Computed values

| Formula | Symmetry | Case | Method | Result |
|---|---|---|---|---|
| GeNb4S4 | I4/mcm, tetragonal | - | r²SCAN | energy of formation -0.91 eV/atom |
| chalcopyrite lithium gallium selenide | - | - | r²SCAN+rVV10, without spin-orbit coupling, at 300 K | density-of-states mass of the electrons 0.28 mₑ; density-of-states mass of the holes 0.73 mₑ |
| Sc5Rh2 (111) surface | C2/c, monoclinic | - | r²SCAN | adsorption energy of H by r2SCAN -0.94 eV |
| Hf8TlIn2PbB6N2 | P3m1 | - | r²SCAN | mean surface energy of the equilibrium shape 0.61 J/m²; share of the equilibrium shape on its main form of face 79 %; flatness of the equilibrium shape 7.35; elongation of the equilibrium shape 1; sphericity of the equilibrium shape 0.52; formation energy of a 5 nm particle -0.784 eV per atom |
| Ti3Mo4 | R-3m, rhombohedral | - | r²SCAN | volume 15.8 Å³/atom |
| MgBeTe2 | Pna21, orthorhombic | - | r²SCAN+rVV10, without spin-orbit coupling, over all directions | mean electron mass 0.44 m_e |
| Sc2AsP (100) surface | I41/amd, tetragonal | - | r²SCAN | surface energy 0.78 J/m2 |
| Ta2Si | I4/mcm | (211) surface | r²SCAN | surface energy 2.72 J/m2 |